BaCu2O2 [I41/amd], on the lattice of SrCu2O2 by DFT-PBEsol => hole mass (harmonic mean over directions) 0.626 m_e
dolomite CaMgC2O6 [R-3], +1.6% uniaxial strain along [11-20], other dimensions held by DFT-HSE06 (remark: doubtful) => hole mass (harmonic mean over directions) 4.011 m_e
α-AgGaO2 [#166] by LAK => hole mass (harmonic mean over directions) 0.936 m_e
TiBr2I2 [#65], [001]–[100] shear strain: +5.4% by SCAN => hole mass (harmonic mean over directions) 1.536 m_e